Calculated properties

SrMg2O3 [P-3m1] | DFT-r2SCAN | incompressibility 130 GPa
cerium hafnium oxide (CeHf$_{7}$O$_{16}$) [P1, No. 1] | DFT-r2SCAN | maximum directional lattice thermal conductivity at 300 K from the Boltzmann transport equation with r2SCAN 6.44 W/m·K
BiZnO3 [R3] | DFT-r2SCAN | volume 13 A^3/atom
Bi$_{3}$AsSe$_{3}$ [P2$_{1}$/m, No. 11] | DFT-r2SCAN | net magnetization 0.0 μ_B/atom
Fe$_{13}$Ir$_{3}$ intermetallic [P4/mmm, No. 123] | DFT-r2SCAN | formation enthalpy -0.1 eV atom⁻¹
potassium mercury arsenide (K$_{4}$HgAs$_{2}$) [R-3m, No. 166] | HSE06+D3 | theoretical smallest direct gap 1.60 eV | ρ$_{calc}$ 3.37 g cm⁻³ | energy relative to the most stable decomposition products -52 meV/atom
La$_{4}$SnBi$_{2}$ intermetallic [I-42d, No. 122], (112)-oriented surface | r2SCAN+rVV10 | E$_{surf}$ 1.0 J m-2
scandium gallium oxide (ScGaO$_{3}$) [P6$_{3}$/mmc, No. 194] | DFT-HSE06 | theoretical smallest direct gap 4.82 eV | theoretical energy gap including spin-orbit interaction 4.71 eV
Mg$_{2}$MnGa$_{6}$ intermetallic [R-3m, No. 166] | DFT-r2SCAN | net magnetization 0.0 μ_B/atom
Sc$_{4}$BS$_{3}$ [R-3m, No. 166], (01-15)-oriented surface | DFT (LDA) | E$_{surf}$ 0.8 J m-2
Hf$_{2}$AlN MAX phase | Boltzmann equation in r2SCAN | off-diagonal fraction κ$_{OD}$/κ$_{L}$ at 300 K (BTE, r2SCAN) 0.25 % | average relative linewidth ⟨Γ/ω⟩ at 300 K from the r2SCAN phonon Boltzmann equation 0.63 %
magnesium nickel oxide (Mg$_{3}$NiO$_{4}$) [Pm-3m, No. 221] | Boltzmann equation in r2SCAN+U (remark: without scattering by spins) | ratio of κ$_{ph}$ along the most conductive direction to that along the least conductive (300 K, Boltzmann equation, r²SCAN+U) 1.00 | lattice thermal conductivity κ$_{l}$ along the lowest-conductivity direction, calculated with r²SCAN+U at 300 K 38.13 W/m·K | orientation-averaged phonon thermal conductivity at T = 300 K from r²SCAN+U Boltzmann transport calculations 38.13 W/m·K
LuNiGa$_{2}$ intermetallic [Cmcm, No. 63] | DFT-r2SCAN | formation enthalpy -0.7 eV atom⁻¹
HfSb2 [P4/nmm], (100) surface | r2SCAN+rVV10 | E$_{surf}$ 0.9 J m-2
ScSn$_{2}$ intermetallic [I4$_{1}$/amd, No. 141] | DFT-r2SCAN | formation enthalpy -0.5 eV atom⁻¹
Zn$_{2}$GeS$_{4}$ [I-42m, No. 121] | DFT-r2SCAN (remark: without LO-TO splitting) | highest optical phonon frequency at Γ 392 cm^-1